r2SCAN meta-GGA gives Ni12Al11Si in #123 a mean atomic volume of 11.7 Å³/atom.
r2SCAN+rVV10 predicts that Ac4AgGeP3 in #160 has a mean atomic volume of 29.9 Å³/atom.
r2SCAN+U predicts that MnP2O7 in #205 has a mean atomic volume of 12.2 Å³/atom.
r2SCAN+U predicts that Ni3ZrO5 in P-1 has a mean atomic volume of 10.4 Å³/atom.
r2SCAN meta-GGA predicts that LaHf4Mo2 in #12 has a mean atomic volume of 21.9 Å³/atom.
r2SCAN meta-GGA gives PdTaBO6 in #14 a mean atomic volume of 10.8 Å³/atom.
r2SCAN meta-GGA predicts that BaRuI6 in #2 has a mean atomic volume of 48.0 Å³/atom.
r2SCAN meta-GGA gives SrLa3SbSe4 in #123 a mean atomic volume of 32.1 Å³/atom.
r2SCAN meta-GGA predicts that Co2Zr2TaN5 in #8 has a mean atomic volume of 11.1 Å³/atom.
r2SCAN meta-GGA gives Mo3Mn6InSi2 in #71 (no spin) a mean atomic volume of 12.5 Å³/atom.
r2SCAN meta-GGA gives Cu2Be2O5 in #1 a mean atomic volume of 9.7 Å³/atom.
r2SCAN meta-GGA predicts that Ir5Bi in #2 has a mean atomic volume of 18.3 Å³/atom.